Q: What does PET-OMat-S (machine-learned potential) give for WNb in Cmm2?
A: The average volume per atom is 17.1 Å³ per atom.

Task: estimate the PBEsol result for MnAl2Ga in P6_3/mmc, no. 194 (spins up-up-down-down).
Answer: net magnetic moment μ 0.00 μB/atom

Task: estimate the HSE06 result for NbZrSTe3 in P3m1, no. 156 (on the lattice of NbPtSTe3).
Answer: average DOS within approximately ±0.2 eV of the Fermi level 0.577 states/eV per atom

Q: What does LDA give for RbIn2GaI4 in P2/m, no. 10?
A: The calculated VBM–CBM gap is 1.26 eV.

Task: estimate the LDA result for VMnAl2 in P4/mmm, no. 123 (+1.5% biaxial strain in the (001) plane).
Answer: average DOS within approximately ±0.2 eV of the Fermi level 0.632 states/eV per atom, ⟨vF⟩ 3.198 10⁵ m/s, spin polarization ratio near the Fermi energy -28.32 %, maximum spin magnetic moment on a single atom 1.964 μ_B, magnetocrystalline anisotropy K per atom (K > 0 for an easy axis) 0.083 meV/atom and Ku 1.030 MJ/m³

Task: estimate the PET-MAD-S 1.6 (machine-learned potential) result for Cu2C3S3 in P-1, no. 2 (remark: without LO-TO splitting).
Answer: highest-frequency Γ mode without LO–TO splitting 1424 cm-1

Q: What does PBEsol give for InGaAl2O6 in Cm, no. 8?
A: The ε(0) is 14.5.

Task: estimate the PBEsol result for ZnO (zinc oxide) in P3m1, no. 156 (+2.4% uniaxial strain along [11-20]).
Answer: strong-absorption edge at α = 10 × 10⁴ cm⁻¹ 2.510 eV, reflectivity at 589 nm 14.09 %, optical constant n at 589 nm 2.100, imaginary part of the refractive index at 589 nm 0.410, optical constant n at 193 nm 2.057 and imaginary part of the refractive index at 193 nm 0.626
Experiment gives unstrained ZnO (P63mc) a refractive index of 2.008 (298 K).